Relaxed structures from a DFT study of P on Ga's site in Ga7AlAs8 (F-43m)

They can include metastable forms and reference structures, such as a clean host or a free molecule. Learned potentials proposed many of the starting structures, and made any amorphous part.

A periodic cell (Al8As64Ga55P, charge -1, atomic moments summing to 0.5 μB), relaxed in r2SCAN:
128
Lattice="-11.3396 0 11.3396 0 11.3396 11.3396 -11.3396 11.3396 0" pbc="T T T"
As -4.253 4.262 1.412
As -7.092 7.102 1.408
As -9.882 9.855 1.436
As -1.477 1.505 1.492
Ga -5.663 2.84 2.838
Ga -8.502 5.676 2.833
Ga -11.329 8.483 2.846
Ga -2.85 0.022 2.852
As -7.074 4.267 4.244
As -4.245 7.101 4.244
As -12.748 9.93 4.244
As -7.094 9.933 4.237
As -9.924 12.768 4.243
As -4.279 1.418 4.28
As -1.412 4.263 4.254
As -9.922 7.061 4.274
Ga -5.692 0.018 5.691
Ga -8.491 2.849 5.668
Ga -2.837 2.84 5.664
Ga -11.326 5.65 5.692
Al -5.661 5.686 5.66
Ga -14.16 8.517 5.662
Ga -8.504 8.506 5.662
Al -11.342 11.347 5.661
As -7.095 1.428 7.097
As -9.914 4.241 7.096
As -4.245 4.268 7.073
As -12.754 7.088 7.084
As -7.078 7.099 7.077
As -1.41 7.098 7.089
As -15.589 9.926 7.077
As -9.921 9.931 7.075
As -4.24 9.933 7.093
As -12.754 12.763 7.081
As -7.082 12.763 7.084
As -9.918 15.596 7.075
Ga -5.665 2.849 8.491
Ga -14.159 5.664 8.507
Ga -8.492 5.67 8.493
Ga -2.834 5.675 8.502
Ga -17.007 8.519 8.501
Ga -11.33 8.507 8.498
Ga -5.661 8.505 8.504
Ga -14.174 11.345 8.498
Ga -8.498 11.338 8.499
Ga -11.337 14.181 8.497
Ga -8.563 0.105 8.563
Ga -11.23 2.771 8.574
As -7.095 4.24 9.913
As -12.72 4.252 9.902
As -15.587 7.09 9.916
As -9.913 7.09 9.915
As -4.277 7.058 9.922
As -1.435 9.839 9.875
As -12.75 9.927 9.916
As -7.075 9.929 9.921
As -18.421 9.955 9.888
As -15.588 12.763 9.915
As -9.914 12.762 9.915
As -4.239 12.765 9.925
As -12.747 15.6 9.919
As -7.075 15.595 9.918
As -9.91 18.422 9.908
As -10.058 1.261 10.064
Ga -8.571 2.773 11.231
Ga -14.16 2.874 11.318
Ga -5.694 5.649 11.326
Ga -17.005 5.682 11.343
Al -11.337 5.675 11.336
Ga -14.171 8.51 11.336
Ga -8.497 8.507 11.332
Ga -2.848 8.48 11.326
Al -17.015 11.35 11.333
Ga -11.334 11.346 11.334
Al -5.661 11.346 11.341
Ga -14.172 14.181 11.331
Ga -8.497 14.181 11.338
Al -11.339 17.022 11.338
P -11.973 22.066 11.966
As -9.899 4.255 12.72
As -15.591 9.934 12.743
As -4.24 9.932 12.746
As -18.434 12.784 12.724
As -9.92 15.602 12.746
As -12.752 7.094 12.752
As -7.081 7.089 12.755
As -9.916 9.927 12.751
As -12.751 12.763 12.752
As -7.081 12.762 12.755
As -15.594 15.593 12.752
As -12.758 18.42 12.757
Ga -19.839 11.375 14.145
Ga -11.312 2.882 14.166
Ga -14.168 5.676 14.169
Ga -8.505 5.666 14.159
Ga -17.004 8.517 14.164
Ga -11.335 8.509 14.172
Ga -5.658 8.518 14.159
Ga -14.169 11.34 14.169
Ga -8.498 11.345 14.174
Ga -17.015 14.172 14.161
Ga -11.329 14.181 14.172
Ga -14.169 17.006 14.17
As -9.916 7.09 15.588
As -12.745 9.933 15.59
As -7.076 9.926 15.588
As -15.586 12.761 15.586
As -9.914 12.763 15.59
As -18.417 15.602 15.587
As -12.752 15.592 15.595
As -15.584 18.435 15.585
Ga -11.344 5.682 17.004
Ga -14.165 8.516 17.005
Ga -8.5 8.519 17.007
Ga -17.004 11.344 17.003
Al -11.335 11.349 17.014
Ga -19.837 14.18 16.997
Ga -14.161 14.17 17.017
Al -17.003 17.022 17.002
As -9.889 9.956 18.419
As -12.724 12.781 18.436
As -15.587 15.603 18.416
As -18.42 18.434 18.42
Ga -14.143 11.368 19.84
Ga -16.993 14.179 19.838
Ga -19.832 17.008 19.833
Ga -22.627 19.85 19.802
Ga -19.811 19.856 22.626

A periodic cell (Al8As64Ga55P, charge +2), relaxed in r2SCAN:
128
Lattice="-11.3396 0 11.3396 0 11.3396 11.3396 -11.3396 11.3396 0" pbc="T T T"
As -1.383 1.381 1.383
As -4.246 4.243 1.428
As -7.097 7.093 1.429
As -9.957 9.955 1.382
As -4.246 1.424 4.246
As -1.428 4.243 4.246
As -9.915 7.095 4.244
As -7.098 9.911 4.244
As -7.086 4.252 4.254
As -4.257 7.082 4.257
As -12.761 9.92 4.277
As -9.923 12.758 4.278
Al -5.671 5.666 5.671
Ga -8.511 8.507 5.683
Al -11.341 11.338 5.69
Ga -14.17 14.166 5.682
As -7.096 1.425 7.095
As -9.915 4.242 7.097
As -4.255 4.252 7.086
As -12.757 7.087 7.091
As -7.086 7.082 7.086
As -1.429 7.093 7.096
As -15.591 9.921 7.092
As -9.925 9.923 7.094
As -4.244 9.911 7.098
As -12.755 12.753 7.094
As -7.09 12.753 7.09
As -9.925 15.588 7.092
Ga -8.511 5.679 8.511
Ga -11.342 8.508 8.509
Ga -5.682 8.508 8.511
Ga -14.172 11.337 8.51
Ga -8.51 11.34 8.509
Ga -16.999 14.168 8.51
Ga -11.34 14.169 8.51
Ga -14.172 16.996 8.511
As -7.097 4.242 9.915
As -12.76 4.273 9.921
As -15.591 7.088 9.925
As -9.926 7.092 9.925
As -4.244 7.095 9.915
As -18.406 9.921 9.922
As -12.757 9.923 9.925
As -7.094 9.924 9.925
As -15.589 12.754 9.927
As -9.926 12.753 9.925
As -4.278 12.759 9.921
As -12.757 15.585 9.925
As -7.092 15.588 9.924
As -9.923 18.401 9.921
As -9.962 1.376 9.962
As -1.383 9.954 9.956
Al -11.341 5.687 11.34
Ga -14.172 8.508 11.339
Ga -8.51 8.507 11.341
Al -16.993 11.338 11.341
Ga -11.341 11.338 11.341
Al -5.69 11.338 11.34
Ga -14.172 14.169 11.342
Ga -8.511 14.169 11.339
Al -11.341 16.989 11.341
P -11.344 22.674 11.343
Ga -19.829 14.19 11.398
Ga -17.01 17.008 11.352
Ga -14.193 19.826 11.401
As -9.923 4.273 12.759
As -12.755 7.092 12.754
As -7.092 7.088 12.756
As -15.588 9.923 12.757
As -9.925 9.922 12.756
As -4.277 9.92 12.76
As -18.406 12.758 12.759
As -12.756 12.754 12.756
As -7.094 12.753 12.754
As -15.592 15.588 12.758
As -9.926 15.585 12.756
As -12.761 18.401 12.76
Ga -14.17 5.68 14.169
Ga -16.998 8.508 14.171
Ga -11.34 8.508 14.171
Ga -14.173 11.34 14.171
Ga -8.511 11.337 14.171
Ga -19.829 11.398 14.194
Ga -22.622 14.191 14.193
Ga -17.002 14.185 14.189
Ga -11.343 14.169 14.171
Ga -5.682 14.166 14.17
Ga -19.835 17.018 14.187
Ga -14.19 16.998 14.189
Ga -8.511 16.996 14.171
Ga -17.021 19.831 14.187
Ga -11.401 19.826 14.193
Ga -14.193 22.619 14.192
As -9.926 7.088 15.59
As -12.757 9.924 15.587
As -7.093 9.921 15.59
As -15.593 12.753 15.592
As -9.927 12.754 15.588
As -18.426 15.596 15.595
As -12.758 15.589 15.591
As -15.598 18.424 15.597
Ga -14.171 8.508 16.998
Ga -17.011 11.348 17.01
Al -11.342 11.339 16.991
Ga -19.832 14.186 17.02
Ga -14.19 14.186 17
Ga -8.511 14.168 16.999
Ga -22.668 17.008 17.011
Al -17.011 17.009 17.01
Ga -11.352 17.008 17.01
Ga -19.836 19.831 17.001
Ga -14.188 19.831 17.021
Ga -17.011 22.664 17.01
As -9.923 9.921 18.405
As -12.76 12.758 18.404
As -15.597 15.596 18.424
As -18.424 18.424 18.423
Ga -14.193 11.398 19.828
Ga -17.021 14.187 19.831
Ga -11.399 14.189 19.829
Ga -19.832 17 19.831
Ga -14.188 17.018 19.834
Ga -22.621 19.824 19.826
Ga -17.002 19.831 19.835
Ga -19.828 22.62 19.827
Ga -14.193 14.191 22.622
Ga -19.827 19.824 22.621
Ga -17.012 17.008 22.668

A periodic cell (Al8As64Ga55P), relaxed in r2SCAN:
128
Lattice="-11.3396 0 11.3396 0 11.3396 11.3396 -11.3396 11.3396 0" pbc="T T T"
As -4.256 4.261 1.416
As -7.082 7.089 1.415
As -9.886 9.885 1.442
As -1.464 1.467 1.463
Ga -5.672 2.841 2.834
Ga -8.505 5.676 2.83
As -7.087 9.929 4.249
As -4.26 1.424 4.258
As -7.086 4.261 4.251
As -1.418 4.261 4.256
As -9.922 7.09 4.252
As -4.254 7.094 4.252
As -12.755 9.927 4.251
As -9.926 12.755 4.251
Ga -5.669 0 5.67
Ga -8.503 2.841 5.663
Ga -2.836 2.841 5.671
Ga -11.334 5.674 5.665
Al -5.669 5.675 5.666
Ga -8.504 8.511 5.667
Al -11.342 11.341 5.67
Ga -8.506 14.173 5.667
As -7.081 1.424 7.08
As -9.92 4.259 7.082
As -4.253 4.261 7.084
As -12.756 7.09 7.083
As -7.084 7.092 7.082
As -1.416 7.088 7.082
As -15.589 9.924 7.083
As -9.925 9.927 7.084
As -4.25 9.928 7.086
As -12.757 12.76 7.083
As -7.088 12.757 7.087
As -9.923 15.593 7.086
Ga -5.666 2.841 8.502
Ga -14.172 5.669 8.501
Ga -8.502 5.677 8.5
Ga -2.833 5.675 8.502
Ga -11.337 8.505 8.503
Ga -5.669 8.51 8.502
Ga -14.172 11.343 8.502
Ga -8.506 11.338 8.505
Ga -11.342 14.176 8.503
Ga -5.668 14.173 8.506
As -9.877 1.458 9.875
As -12.756 4.258 9.921
As -7.084 4.259 9.918
As -15.592 7.088 9.918
As -9.922 7.088 9.922
As -4.255 7.088 9.92
As -18.419 9.924 9.918
As -12.756 9.923 9.921
As -7.085 9.926 9.924
As -1.445 9.883 9.884
As -15.59 12.76 9.918
As -9.922 12.761 9.922
As -4.253 12.755 9.925
As -12.755 15.599 9.919
As -7.087 15.593 9.923
As -9.921 18.425 9.921
P -11.335 0.001 11.337
Ga -14.184 2.849 11.335
Ga -8.495 2.847 11.344
Ga -17.01 5.674 11.34
Al -11.337 5.67 11.338
Ga -5.667 5.672 11.335
Ga -14.173 8.503 11.339
Ga -8.503 8.504 11.338
Al -17.003 11.34 11.332
Ga -11.337 11.34 11.337
Al -5.67 11.339 11.341
Ga -14.171 14.177 11.333
Ga -8.503 14.176 11.342
Al -11.337 17.009 11.335
Ga -14.183 19.836 11.344
As -18.421 12.755 12.747
As -9.921 4.258 12.757
As -12.753 7.086 12.753
As -7.083 7.088 12.757
As -15.59 9.927 12.751
As -9.921 9.923 12.757
As -4.253 9.924 12.756
As -12.754 12.76 12.753
As -7.083 12.758 12.756
As -15.588 15.595 12.751
As -9.922 15.599 12.754
As -12.752 18.426 12.75
Ga -11.336 2.851 14.185
Ga -14.176 5.677 14.174
Ga -17.008 8.511 14.17
Ga -11.337 8.502 14.173
Ga -19.838 11.35 14.173
Ga -14.171 11.341 14.17
Ga -8.501 11.342 14.173
Ga -2.851 11.338 14.189
Ga -17.007 14.175 14.168
Ga -11.334 14.176 14.171
Ga -19.839 17.008 14.174
Ga -14.171 17.011 14.171
Ga -17.004 19.841 14.175
Ga -11.344 19.839 14.178
As -9.917 7.086 15.592
As -12.752 9.926 15.589
As -7.082 9.922 15.59
As -15.59 12.759 15.588
As -9.919 12.758 15.59
As -18.423 15.589 15.592
As -12.752 15.595 15.587
As -15.59 18.422 15.593
Ga -11.34 5.673 17.009
Ga -14.172 8.511 17.006
Ga -17.008 11.338 17.006
Al -11.333 11.338 17.003
Ga -14.169 14.175 17.005
Al -17.005 17.002 17.007
Ga -19.834 19.839 17.005
Ga -14.174 19.843 17.005
As -9.917 9.921 18.417
As -12.749 12.756 18.419
As -15.589 15.589 18.425
As -18.42 18.419 18.421
Ga -14.175 11.35 19.837
Ga -11.345 14.186 19.833
Ga -19.841 17.008 19.84
Ga -22.666 19.834 19.828
Ga -17.006 19.842 19.836
Ga -19.827 22.669 19.825
Ga -19.83 19.835 22.667

A periodic cell (Al8As64Ga55P, charge +1, atomic moments summing to 0.6 μB), relaxed in r2SCAN with forces of up to 0.14 eV/Å left:
128
Lattice="-11.3396 0 11.3396 0 11.3396 11.3396 -11.3396 11.3396 0" pbc="T T T"
As -1.442 1.437 1.447
As -4.256 4.258 1.426
As -7.095 7.098 1.422
As -9.928 9.923 1.404
As -9.919 7.099 4.246
As -7.098 9.922 4.244
As -4.258 1.428 4.258
As -7.091 4.261 4.255
As -1.426 4.258 4.255
As -4.261 7.09 4.258
As -12.763 9.925 4.27
As -9.926 12.76 4.271
Al -5.673 5.672 5.672
Ga -8.508 8.511 5.676
Al -11.34 11.339 5.683
Ga -14.174 14.177 5.681
As -7.09 1.424 7.09
As -9.918 4.252 7.091
As -4.256 4.259 7.089
As -12.752 7.086 7.093
As -7.087 7.089 7.084
As -1.423 7.094 7.091
As -15.587 9.926 7.091
As -9.924 9.923 7.091
As -4.249 9.921 7.093
As -12.757 12.756 7.088
As -7.09 12.754 7.092
As -9.924 15.586 7.09
Ga -8.507 5.679 8.506
Ga -11.337 8.507 8.51
Ga -5.678 8.51 8.506
Ga -14.169 11.341 8.51
Ga -8.508 11.337 8.509
Ga -17.003 14.174 8.509
Ga -11.342 14.171 8.509
Ga -14.171 17.005 8.51
As -9.904 1.418 9.908
As -12.753 4.259 9.93
As -7.092 4.252 9.918
As -15.584 7.085 9.93
As -9.923 7.088 9.925
As -4.25 7.095 9.917
As -18.405 9.919 9.916
As -12.754 9.924 9.925
As -7.09 9.923 9.925
As -1.409 9.912 9.922
As -15.59 12.757 9.923
As -9.922 12.757 9.924
As -4.266 12.755 9.928
As -12.756 15.591 9.925
As -7.088 15.586 9.925
As -9.918 18.405 9.917
Al -11.338 5.68 11.341
Ga -14.168 8.508 11.343
Ga -8.509 8.508 11.339
Al -16.995 11.338 11.338
Ga -11.339 11.342 11.34
Al -5.681 11.338 11.342
Ga -14.17 14.171 11.339
Ga -8.508 14.171 11.343
Ga -17.008 17.01 11.345
Al -11.338 16.998 11.339
P -11.334 22.67 11.336
Ga -19.828 14.186 11.372
Ga -14.187 19.831 11.377
As -9.926 4.26 12.757
As -12.755 7.086 12.756
As -7.091 7.087 12.753
As -15.59 9.922 12.756
As -9.925 9.925 12.755
As -4.266 9.924 12.762
As -18.406 12.757 12.755
As -12.755 12.756 12.757
As -7.088 12.756 12.757
As -15.589 15.589 12.755
As -9.924 15.591 12.756
As -12.76 18.408 12.758
Ga -14.177 5.682 14.176
Ga -17.006 8.511 14.173
Ga -11.342 8.508 14.169
Ga -14.17 11.336 14.171
Ga -8.509 11.341 14.17
Ga -19.838 11.383 14.182
Ga -22.655 14.192 14.197
Ga -17.001 14.18 14.183
Ga -11.337 14.171 14.172
Ga -5.682 14.178 14.175
Ga -19.84 17.01 14.179
Ga -14.182 17.001 14.184
Ga -8.512 17.007 14.17
Ga -17.016 19.835 14.18
Ga -11.384 19.836 14.184
Ga -14.196 22.656 14.198
As -9.929 7.087 15.587
As -12.755 9.922 15.591
As -7.089 9.926 15.588
As -15.587 12.752 15.59
As -9.922 12.757 15.591
As -18.423 15.594 15.593
As -12.754 15.588 15.591
As -15.594 18.424 15.595
Ga -14.175 8.51 17.003
Ga -17.012 11.347 17.008
Al -11.336 11.337 16.996
Ga -19.834 14.181 17.015
Ga -14.179 14.179 17.006
Ga -8.509 14.176 17.002
Ga -22.674 17.012 17.014
Al -17.007 17.007 17.009
Ga -11.344 17.012 17.007
Ga -19.836 19.833 16.997
Ga -14.179 19.834 17.019
Ga -17.012 22.675 17.013
As -9.917 9.918 18.408
As -12.753 12.753 18.411
As -15.59 15.594 18.426
As -18.421 18.424 18.422
Ga -14.183 11.374 19.836
Ga -17.01 14.179 19.838
Ga -11.369 14.184 19.831
Ga -19.831 16.998 19.833
Ga -14.175 17.008 19.843
Ga -22.638 19.827 19.828
Ga -16.995 19.831 19.837
Ga -19.824 22.643 19.826
Ga -19.831 19.832 22.633
Ga -14.194 14.191 22.658
Ga -17.015 17.013 22.675

A periodic cell (Al4As32Ga27P), relaxed in r2SCAN with forces of up to 0.12 eV/Å left:
64
Lattice="0 11.3396 0 -11.3396 0 0 0 0 11.3396" pbc="T T T"
Ga -5.659 5.654 0.003
Al -5.663 11.328 0
Ga -8.514 2.842 0.08
Ga -2.798 2.803 0.098
Ga -2.84 8.511 0.061
As -1.305 1.332 1.303
As -7.067 1.421 1.43
As -4.255 4.26 1.436
As -7.057 7.066 1.429
As -1.427 7.063 1.425
As -9.893 9.9 1.407
As -4.246 9.954 1.445
As -9.946 4.259 1.456
Ga -2.788 0.109 2.788
Ga -0.099 2.803 2.797
Ga -8.508 5.68 2.839
Ga -5.666 8.519 2.836
Ga -0.062 8.511 2.839
Ga -8.519 0.077 2.858
Ga -5.673 2.859 2.856
Ga -2.866 5.685 2.865
As -9.926 7.108 4.246
As -7.11 9.935 4.241
As -1.445 9.954 4.246
As -4.255 1.436 4.255
As -9.963 1.452 4.264
As -7.102 4.269 4.266
As -1.437 4.26 4.254
As -4.279 7.106 4.278
Ga -5.659 0.005 5.659
Ga -8.515 2.842 5.67
Ga -2.858 2.86 5.673
Al -5.686 5.677 5.685
Ga -0.003 5.653 5.658
Ga -8.507 8.514 5.672
Ga -2.837 8.519 5.665
Al 0 11.328 5.663
As -7.065 1.435 7.064
As -1.432 1.421 7.066
As -9.929 4.235 7.115
As -4.268 4.269 7.102
As -7.097 7.093 7.096
As -1.43 7.065 7.055
As -9.919 9.933 7.078
As -4.241 9.935 7.109
Ga -8.477 0.025 8.476
Ga -2.858 0.077 8.519
Ga -5.671 2.842 8.514
Ga -0.082 2.841 8.513
Ga -8.516 5.675 8.515
Ga -2.84 5.679 8.508
Ga -11.33 8.466 8.454
Ga -5.672 8.514 8.506
As -9.949 1.397 9.949
As -7.116 4.236 9.928
As -1.457 4.26 9.946
As -9.932 7.079 9.932
As -4.246 7.108 9.925
As -7.078 9.932 9.919
As -1.406 9.899 9.891
As -4.264 1.452 9.963
P -10.583 10.556 10.583
Al -11.338 5.652 11.338
Ga -8.456 8.467 11.33

A periodic cell (Al4As32Ga27P, charge -1, atomic moments summing to 0.5 μB), relaxed in r2SCAN with forces of up to 0.12 eV/Å left:
64
Lattice="0 11.3396 0 -11.3396 0 0 0 0 11.3396" pbc="T T T"
P -0.547 10.776 0.537
As -7.074 1.433 1.371
As -1.454 1.499 1.447
As -9.892 4.252 1.376
As -4.234 4.254 1.399
As -7.075 7.093 1.396
As -1.391 7.097 1.383
As -9.827 9.871 1.445
As -4.223 9.925 1.383
Ga -8.451 0.017 2.82
Ga -2.844 0.026 2.828
Ga -5.66 2.83 2.812
Ga -11.301 2.862 2.821
Ga -8.49 5.664 2.813
Ga -2.814 5.685 2.799
Ga -11.301 8.481 2.836
Ga -5.643 8.508 2.799
As -9.912 1.406 4.234
As -7.076 4.244 4.233
As -1.408 4.26 4.223
As -4.244 7.081 4.231
As -7.068 9.909 4.228
As -1.4 9.931 4.212
As -4.278 1.411 4.268
As -9.919 7.041 4.266
Ga -2.821 2.835 5.645
Al -5.662 5.662 5.649
Ga -8.499 8.496 5.646
Ga -2.82 8.515 5.627
Ga -8.494 2.827 5.658
Ga -0.005 5.635 5.683
Al -11.335 11.327 5.652
Ga -5.69 11.328 5.675
As -7.095 1.41 7.092
As -1.383 1.435 7.059
As -9.916 4.224 7.09
As -4.243 4.246 7.064
As -7.078 7.082 7.065
As -1.419 7.089 7.055
As -9.886 9.944 7.062
As -4.243 9.916 7.057
Ga -2.824 0.016 8.44
Ga -11.305 8.497 8.438
Ga -5.668 2.836 8.489
Ga -8.5 5.666 8.485
Ga -2.827 5.665 8.482
Ga -5.66 8.499 8.482
Ga -8.566 0.081 8.551
Ga -11.254 2.76 8.551
As -1.455 9.864 9.81
As -4.244 1.402 9.895
As -7.107 4.229 9.909
As -1.387 4.245 9.877
As -4.281 7.043 9.908
As -9.919 7.087 9.904
As -7.073 9.95 9.87
As -10.054 1.274 10.045
Ga -8.566 2.763 11.248
Ga -2.832 2.858 11.287
Ga -5.691 5.636 11.336
Al -11.336 5.657 11.319
Ga -8.458 8.507 11.283
Ga -2.84 8.476 11.286
Al -5.661 11.328 11.323

A periodic cell (Al4As32Ga27P, charge +1, atomic moments summing to 0.6 μB), relaxed in r2SCAN:
64
Lattice="0 11.3396 0 -11.3396 0 0 0 0 11.3396" pbc="T T T"
Ga -8.508 2.832 0.042
Ga -5.671 5.668 0.003
Ga -2.825 8.515 0.005
P -0.025 11.315 0.025
As -7.062 1.425 1.413
As -1.416 1.48 1.401
As -9.916 4.278 1.413
As -4.241 4.26 1.411
As -7.08 7.099 1.411
As -1.408 7.097 1.407
As -9.86 9.924 1.401
As -4.243 9.932 1.407
Ga -8.472 0.037 2.842
Ga -5.659 2.85 2.831
Ga -11.303 2.867 2.841
Ga -8.49 5.681 2.831
Ga -2.834 5.686 2.829
Ga -5.654 8.506 2.829
Ga -0.002 8.512 2.825
Ga -2.828 11.337 2.824
As -9.918 1.422 4.249
As -4.249 1.422 4.242
As -7.083 4.257 4.246
As -1.416 4.265 4.24
As -9.917 7.09 4.242
As -7.075 9.924 4.241
As -1.405 9.935 4.237
As -4.252 7.088 4.255
Al -11.335 0.005 5.654
Ga -8.499 2.841 5.662
Ga -2.84 2.851 5.652
Al -5.67 5.67 5.665
Ga -0.002 5.669 5.675
Ga -8.489 8.5 5.652
Ga -2.826 8.514 5.652
Ga -5.671 11.338 5.675
As -7.104 1.422 7.1
As -1.416 1.429 7.053
As -9.918 4.236 7.1
As -4.249 4.262 7.079
As -7.078 7.091 7.079
As -1.413 7.104 7.08
As -9.911 9.924 7.053
As -4.236 9.927 7.08
Ga -2.84 0.048 8.472
Ga -5.668 2.844 8.492
Ga -0.045 2.833 8.501
Ga -8.496 5.672 8.492
Ga -2.833 5.685 8.488
Ga -11.292 8.5 8.472
Ga -5.656 8.507 8.488
Ga -8.507 11.295 8.501
As -4.257 1.424 9.914
As -7.102 4.238 9.917
As -1.412 4.281 9.91
As -9.916 7.083 9.914
As -4.244 7.097 9.915
As -7.059 9.928 9.91
As -1.393 9.947 9.873
As -9.976 1.364 9.968
Al -5.658 0.004 11.335
Ga -2.847 2.872 11.29
Al -11.336 5.682 11.335
Ga -8.469 8.494 11.291

A periodic cell (Al4As32Ga27P, charge +2), relaxed in HSE06 with forces of up to 0.12 eV/Å left:
64
Lattice="0 11.3396 0 -11.3396 0 0 0 0 11.3396" pbc="T T T"
Ga -8.493 2.846 0.046
Ga -5.67 5.671 0.008
Al -0.007 5.666 0.003
Al -5.674 11.332 0.002
Ga -2.847 8.494 0.06
As -7.069 1.421 1.412
As -1.384 1.37 1.379
As -4.236 4.232 1.414
As -9.918 4.27 1.412
As -7.109 7.105 1.415
As -1.427 7.062 1.423
As -4.278 9.913 1.423
As -9.969 9.956 1.379
Ga -8.503 0.059 2.834
Ga -11.28 2.838 2.835
Ga -5.667 2.841 2.836
Ga -8.499 5.673 2.837
Ga -2.851 5.661 2.846
Ga -5.679 8.489 2.847
Ga -0.064 8.491 2.843
Ga -2.847 11.277 2.843
As -4.24 1.418 4.235
As -1.419 4.231 4.232
As -7.084 4.255 4.246
As -9.921 7.101 4.235
As -7.108 9.921 4.232
As -9.928 1.411 4.274
As -4.267 7.073 4.263
As -1.428 9.911 4.273
Ga -8.498 2.842 5.661
Ga -2.841 2.841 5.663
Al -5.679 5.661 5.675
Ga -0.011 5.671 5.665
Ga -8.498 8.499 5.663
Ga -2.852 8.489 5.675
Ga -5.669 11.328 5.665
Al -0.008 11.331 5.669
As -7.095 1.426 7.091
As -1.416 1.422 7.065
As -9.914 4.245 7.09
As -4.25 4.255 7.081
As -7.084 7.09 7.081
As -1.419 7.104 7.104
As -9.919 9.922 7.065
As -4.236 9.921 7.105
Ga -2.84 0.061 8.498
Ga -5.666 2.843 8.494
Ga -0.051 2.847 8.488
Ga -8.498 5.674 8.494
Ga -2.841 5.673 8.495
Ga -11.281 8.5 8.498
Ga -5.667 8.498 8.495
Ga -8.493 11.287 8.487
As -4.279 1.413 9.924
As -7.096 4.244 9.912
As -1.417 4.271 9.914
As -9.928 7.061 9.923
As -4.239 7.101 9.919
As -7.069 9.922 9.913
As -9.96 1.379 9.955
As -1.382 9.958 9.966
P -11.335 0.005 11.332
Ga -2.839 2.838 11.275
Ga -8.503 8.501 11.274

A periodic cell (Al4As32Ga27P), relaxed in HSE06:
64
Lattice="0 11.3396 0 -11.3396 0 0 0 0 11.3396" pbc="T T T"
Ga -8.551 2.789 0.049
Ga -5.696 5.643 0.011
P -0.11 11.23 0.104
As -7.06 1.425 1.425
As -1.421 1.56 1.417
As -9.915 4.281 1.424
As -4.251 4.274 1.421
As -7.066 7.088 1.421
As -1.397 7.117 1.394
As -9.78 9.919 1.417
As -4.223 9.942 1.393
Ga -2.81 0.042 2.805
Ga -5.655 2.85 2.845
Ga -8.489 5.685 2.846
Ga -2.821 5.702 2.817
Ga -11.297 8.531 2.805
Ga -5.638 8.518 2.817
Ga -8.456 0.018 2.86
Ga -11.322 2.885 2.859
As -1.425 4.274 4.248
As -4.252 7.087 4.249
As -7.066 9.914 4.247
As -1.399 9.942 4.218
As -9.922 1.418 4.251
As -4.263 1.404 4.257
As -7.092 4.247 4.265
As -9.936 7.077 4.257
Ga -2.851 2.849 5.649
Ga -8.491 8.489 5.649
Ga -2.821 8.519 5.635
Al 0.001 0.001 5.658
Ga -8.513 2.826 5.686
Ga -0.015 5.644 5.691
Al -5.672 5.668 5.669
Ga -5.696 11.324 5.691
As -7.129 1.396 7.125
As -1.427 1.426 7.054
As -9.944 4.209 7.125
As -4.269 4.246 7.089
As -7.094 7.071 7.089
As -1.426 7.087 7.062
As -9.914 9.912 7.054
As -4.252 9.915 7.063
Ga -2.863 0.019 8.45
Ga -5.69 2.826 8.509
Ga -0.054 2.79 8.547
Ga -8.515 5.649 8.509
Ga -2.851 5.686 8.486
Ga -11.321 8.476 8.45
Ga -5.654 8.489 8.486
Ga -8.55 11.286 8.547
As -1.422 9.918 9.775
As -4.254 1.418 9.917
As -7.13 4.21 9.938
As -1.43 4.281 9.911
As -9.921 7.086 9.918
As -4.262 7.078 9.933
As -7.058 9.911 9.911
As -10.045 1.294 10.041
Al -5.663 0.002 11.334
Ga -2.864 2.884 11.318
Al -11.338 5.677 11.334
Ga -8.455 8.477 11.318
Ga -2.809 8.53 11.294

A periodic cell (Al4As32Ga27P, charge -1, net moment 1 μB), relaxed in HSE06:
64
Lattice="0 11.3396 0 -11.3396 0 0 0 0 11.3396" pbc="T T T"
P -0.626 10.714 0.621
As -7.077 1.458 1.373
As -1.449 1.483 1.445
As -9.882 4.263 1.373
As -4.232 4.263 1.4
As -7.077 7.108 1.4
As -1.4 7.107 1.395
As -9.857 9.89 1.445
As -4.233 9.94 1.395
Ga -8.471 0.048 2.813
Ga -2.845 0.035 2.841
Ga -5.656 2.844 2.818
Ga -11.292 2.869 2.813
Ga -8.496 5.684 2.818
Ga -2.815 5.688 2.81
Ga -11.305 8.495 2.84
Ga -5.652 8.525 2.81
As -9.916 1.424 4.247
As -7.072 4.268 4.233
As -1.404 4.263 4.227
As -4.241 7.099 4.237
As -7.077 9.936 4.227
As -1.4 9.94 4.228
As -4.278 1.423 4.273
As -9.917 7.062 4.273
Ga -2.815 8.525 5.647
Ga -5.689 -0.001 5.685
Al 0.001 0.001 5.666
Ga -2.823 2.843 5.651
Ga -8.489 2.851 5.659
Al -5.658 5.681 5.655
Ga -0.001 5.651 5.685
Ga -8.496 8.517 5.651
As -7.096 1.426 7.092
As -1.378 1.457 7.072
As -9.914 4.244 7.092
As -4.237 4.268 7.068
As -7.072 7.103 7.068
As -1.404 7.108 7.073
As -4.232 9.936 7.073
As -9.882 9.962 7.072
Ga -2.818 0.048 8.467
Ga -5.663 2.85 8.485
Ga -8.489 5.676 8.485
Ga -2.823 5.685 8.492
Ga -11.292 8.522 8.467
Ga -5.655 8.517 8.492
Ga -8.566 0.107 8.562
Ga -11.232 2.773 8.562
As -4.252 1.424 9.912
As -7.096 4.244 9.909
As -1.378 4.263 9.878
As -9.916 7.088 9.912
As -4.278 7.062 9.914
As -1.45 9.89 9.853
As -7.077 9.962 9.878
As -10.077 1.262 10.074
Ga -8.566 2.774 11.228
Al -5.67 0.001 11.334
Ga -2.818 2.869 11.288
Ga -5.69 5.65 11.337
Al 0.001 5.669 11.334
Ga -8.471 8.521 11.288
Ga -2.846 8.494 11.301
